[r²SCAN] Sc2CO (space group #227): enthalpy of formation = -2.11 eV per atom
[r²SCAN] AcGe3 (space group R-3m), (0001) surface: workfunction = 3.23 eV
[r2SCAN+rVV10] Y6Zr3N8F2 (space group P-1): mass density = 5.80 g/cm3, E_hull (compound itself excluded from the hull) = 180 meV per atom, cohesive energy (E_coh) = 6.62 eV per atom, DOS at E_F = 0.18 per eV per atom
[r²SCAN] TlLu7Ge4O20 (space group #2), (110) surface: specific surface energy = 1.04 J m⁻²
[r²SCAN] intermetallic Pt3AgSn4 (space group #64), (130) surface: specific surface energy = 0.98 J m⁻²
[r²SCAN] cesium hafnium nitride Cs2Hf9N12 (space group #12): magnetic moment per atom = 0.00 μB per atom
[r²SCAN] MgAl2O4 (magnesium aluminum oxide) (space group #141), (001) surface (remark: may be polar): specific surface energy = 2.22 J m⁻²; vs expt.: MgAl2O4 (spinel, Fd-3m): mean surface energy 1.8 J/m² (surface enthalpy, derived indirectly, oxide melt solution calorimetry)
[r²SCAN] calcium indium nitride CaInN (space group #186), neutral nitrogen vacancy, N-rich growth conditions: formation enthalpy = 2.71 eV